## rhombohedral ordered SnSi₁.₅Ge₁.₅C(112̄0) surface (R3m, #160), 5.6 Å film
vdW-DF-C09 results
work function: 4.66 eV

## trigonal titanium molybdenum nitride TiMoN₂(101̄0) surface (P3̄m1, #164), 9.9 Å film
DFT-PBE results
work function: 4.15 eV